We ran DFT-r2SCAN on Sb at the Al position (Sb(Al)) in ordered Ga₀.₇₅Al₀.₂₅P (P4̄3m) (an ordered alloy) and found that its Bader charge of the Sb atom in charge state +2 is 0.87 e, its Bader charge of the Sb atom in charge state +1 is 0.81 e and its Bader charge of the Sb atom in charge state 0 is 0.77 e.
When a neutral Sb atom on N's site in clean InN(0001)-2×2 with In adatoms (1.30 nm² cell) is calculated with r2SCAN+rVV10 (remark: includes a rearrangement of the surface; its electronic state is in doubt), the Sb Bader charge, second atomic layer is -0.55 e.